Calculated properties

LiTlSnF$_4$ (space group P2$_1$/m) was studied in r²SCAN, where its cell volume per atom equals 17.0 Å³/atom.

Y$_3$GeTe$_2$ (space group C2/c) was studied in r2SCAN+rVV10, where its cell volume per atom equals 27.8 Å³/atom.

Within r²SCAN, HfTi$_3$Ga$_2$ (space group Pmc2$_1$) is found to have a cell volume per atom of 17.5 Å³/atom.

Within r²SCAN, IrSb (space group P63/mmc) is found to have a cell volume per atom of 19.5 Å³/atom.

Within r²SCAN, Sr$_2$Pd$_3$Sb (space group R$\bar{3}$m) is found to have a cell volume per atom of 21.9 Å³/atom.

Pb$_3$Se$_2$At$_2$ (space group C2/m) was studied in r2SCAN+rVV10, where its cell volume per atom equals 36.7 Å³/atom.

Within r²SCAN, Pd$_4$Au$_7$ (space group P$\bar{1}$) is found to have a cell volume per atom of 16.5 Å³/atom.

Within r2SCAN+U, CuMgCoF$_6$ (space group C2/c) is found to have a cell volume per atom of 11.1 Å³/atom.

antiperovskite Ni$_3$InN was studied in r²SCAN, where its cell volume per atom equals 11.3 Å³/atom.

YMnInS$_3$ (space group Cmcm) was studied in r²SCAN, where its cell volume per atom equals 24.7 Å³/atom.

Within r²SCAN, SrCaMgGa (space group F$\bar{4}$3m) is found to have a cell volume per atom of 29.5 Å³/atom.

TlV(SO$_4$)$_2$ (space group P$\bar{3}$) was studied in r2SCAN+U, where its cell volume per atom equals 14.2 Å³/atom.

CaV$_4$O$_4$(PO$_4$)$_4$ (space group P$\bar{1}$) was studied in r2SCAN+U, where its cell volume per atom equals 11.7 Å³/atom.

Within r2SCAN+rVV10, CsLaCd$_2$Cl$_8$ (space group P$\bar{1}$) is found to have a cell volume per atom of 30.5 Å³/atom.

Sr$_2$Ag$_2$Zn$_{15}$ (space group R$\bar{3}$m) was studied in r²SCAN, where its cell volume per atom equals 16.9 Å³/atom.

K$_2$MgZnF$_6$ (space group P4/mmm) was studied in r²SCAN, where its cell volume per atom equals 12.9 Å³/atom.

Within r2SCAN+rVV10, Y$_8$PtTe$_4$Se$_3$ (space group R$\bar{3}$m) is found to have a cell volume per atom of 26.8 Å³/atom.

Within r2SCAN+rVV10, KPtPaSe$_3$ (space group Cmcm) is found to have a cell volume per atom of 25.4 Å³/atom.

K3AuS2 (space group R-3c) was studied in r2SCAN+rVV10, where its cell volume per atom equals 30.8 Å³/atom.

ZrPd$_5$Pt$_2$ (space group Pbam) was studied in r²SCAN, where its cell volume per atom equals 15.6 Å³/atom.

Tl2La2PaS6 (space group C2/m) was studied in r2SCAN+rVV10, where its cell volume per atom equals 30.5 Å³/atom.

Y$_3$ScP$_4$ (space group P2/c) was studied in r²SCAN, where its cell volume per atom equals 21.9 Å³/atom.

Within r2SCAN+rVV10, C$_{13}$H$_9$N$_3$O$_4$Se (space group P$\bar{1}$) is found to have a cell volume per atom of 10.2 Å³/atom.

Fe2CrO5 (space group Cmcm) was studied in r2SCAN+U, where its cell volume per atom equals 11.1 Å³/atom.